DFT results

Q: What does r²SCAN give for PuAuSbH [P4/nmm, no. 129]?
A: The net spin moment is 0.0 Bohr magnetons per atom.